Computed values

DFT (r2SCAN) predicts that Li4BaCa2Si2N6 [C2/m] has a net spin moment of 0.00 μB per atom.
r²SCAN+rVV10 gives GaK$_2$Te$_4$Tl [I-42m] a shear modulus G of 13 GPa and a modulus of elasticity of 33 GPa.